crystal & system & method & remark & nearest-neighbor Bi-Cd distance (charge state +2) [Å] & displacement of Bi from the lattice site in charge state +2 [Å] \\
\hline
zinc-blende CdS & Bi at the S position & r2SCAN & this charge state isn't settled & 3.07 & 0.04 \\